First-principles data

r2SCAN+SOC run on Cu-Al compound Cu8Al3 (space group #12) (remark: doubtful: it includes the strain energy of another functional's geometry) finished: formation energy = -0.20 eV per atom
HSE12 run on Ba2Se3 (barium selenide) (space group #36), (010) facet, 8.8 Å thick film (remark: doubtful: it includes the strain energy of another functional's geometry) finished: surface energy = 0.27 J/m²
HSEsol run on Be3HgMg2Te6 (beryllium mercury magnesium telluride) (space group #8) finished: theoretical band gap = 1.68 eV
PET-OMat-S (machine-learned potential) run on Ta6CoC3S6 (space group C2/m), neutral Ta vacancy (6-fold site), 32-atom cell, from the pure elements finished: formation energy = 3.56 eV
PBEsol run on NiAs-type PtSn (space group P63/mmc) finished: density of states within about 0.4 eV of the Fermi level = 0.371 states/eV per atom
r2SCAN+D3(BJ)-ATM run on K3Na2I5 (potassium sodium iodide) (space group #71), sulfur at the iodine position (next to 4 K and 2 Na), sublattice concentration 1/15 finished: net spin moment of the cell = 1 μB, largest spin moment on one atom = 0.813 μB
HSE06 run on HgZnTe2 (space group P1) finished: theoretical widest gap near the Fermi level = 0.869 eV, theoretical gap between filled and empty levels = 0.869 eV
TASK run on Cd5Se3Te2 (space group Cm), P substituting for Te (site 1 of 2), 1 in 6 (remark: doubtful) finished: net spin moment of the cell = 0.472 μB, largest spin moment on one atom = 0.047 μB
HISS run on CaMg2PBi(11-20) surface (space group #156), 6.7 Å thick film finished: theoretical band gap = 1.40 eV
HSE06 run on OsClBr3 (space group Cc), Nb substituting for Os, 1 in 6 finished: theoretical widest gap near the Fermi level = 0.957 eV, theoretical gap between filled and empty levels = 0.957 eV, net spin moment of the cell = 9 μB, largest spin moment on one atom = 1.278 μB
LDA run on Al3In2P2As3 (space group #44), neutral aluminum on the phosphorus site (next to 4 Al), 30 atoms per supercell, pure elements as reference (remark: doubtful: it includes the strain energy of another functional's geometry) finished: formation energy = 3.64 eV
N12 run on Y2WO6 (yttrium tungsten oxide) (space group #136), niobium at the tungsten position, sublattice concentration 1/4 (remark: doubtful: the moment doesn't fit the electron count, so bands are partly filled on this k-mesh) finished: net spin moment of the cell = 0.786 μB, largest spin moment on one atom = 0.129 μB
WC run on Ca3Au8Si3 (space group P-1), Ag substituting for Au (site 4 of 4), 1 in 16 (remark: doubtful: it includes the strain energy of another functional's geometry) finished: substitution energy = 0.24 eV
HISS run on Ca-Pt-Al compound CaPtAl2, (11-20) thin film, ~9 Å thick, indexed on the ordered crystal's axes, outermost Al replaced by Ga finished: theoretical band gap = 0.00 eV
r2SCAN+rVV10 run on HfNiSi3 (hafnium nickel silicide) (space group #65), (010) facet, 10.1 Å thick film finished: density of states within about 0.2 eV of the Fermi level = 0.443 states/eV per atom
r²SCAN run on CmCl3(0001) surface (space group #176), 4.1 Å thick film finished: theoretical band gap = 3.92 eV
GAM run on SnHf3Se6Te2, arsenic at the tellurium position (next to 3 Hf) in a sheet, sublattice concentration 1/6 finished: density of states within about 0.4 eV of the Fermi level = 0.200 states/eV per atom
r2SCAN+SOC run on HfAu5 (space group C2/m), (100) surface, 17.6 Å film finished: theoretical band gap = 0.00 eV
r2SCAN+rVV10 run on AgCrTe2 (silver chromium telluride) (space group #166), (10-10) facet, 5.7 Å thick film finished: net magnetic moment = 0.84 μB per atom
LDA run on Mg-Ni-Ag compound Mg2NiAg (space group #225), (110) facet, 11.1 Å thick film finished: work function = 4.23 eV
optB88-vdW run on YScIr6B (yttrium scandium iridium boride) (space group #216) finished: density of states within about 0.4 eV of the Fermi level = 0.498 states/eV per atom
HSE06 run on Be3ZnO4 (beryllium zinc oxide) (space group #121), (100) facet, 6.0 Å thick film finished: theoretical band gap = 1.64 eV
PBEsol run on Ba2InTe4 (barium indium telluride) (space group #11) finished: density of states within about 0.4 eV of the Fermi level = 0.083 states/eV per atom, shear modulus (Hill average) = 13.90 GPa, Young's modulus (Hill average) = 35.76 GPa, Poisson's ratio (Hill average) = 0.286, longitudinal speed of sound in a polycrystal = 2.819 km/s, transverse speed of sound in a polycrystal = 1.543 km/s
r2SCAN+D3(BJ)-ATM run on Cu2Li2TeO6 (space group #12), neutral xenon interstitial defect, 33 atoms per supercell, pure elements as reference (remark: doubtful: it includes the strain energy of another functional's geometry) finished: formation energy = 6.50 eV